Calculated properties

Crystal & Symmetry & Case & Theory & Remark & Result \\
\hline
pristine aluminum (111) substrate & - & F atom (bonded to Al of the surface) of reacted CF2 (split into CF (on Al) and F (on Al)), coverage 0.91 × 10¹⁴ cm⁻² & RPBE ΔSCF on r²SCAN+rVV10 geometries & its lab check passed, but had no case like this; other products may be lower & F 1s binding energy (referenced to the Fermi level, calibrated to one measured line) 683.78 eV \\
LaMg$_2$Cu$_9$ & P6$_3$/mmc, hexagonal & relaxed using the r2SCAN functional & HSE06 & - & product of bulk resistivity and electron mean free path for current along a, with constant mean free path 21.4 ×10⁻¹⁶ Ω m²; (ρ₀λ)_c, constant mean free path 16.0 ×10⁻¹⁶ Ω m²; ρ×λ figure of merit (constant mean free path, from the isotropic average of the conductivity tensor) 19.3 ×10⁻¹⁶ Ω m² \\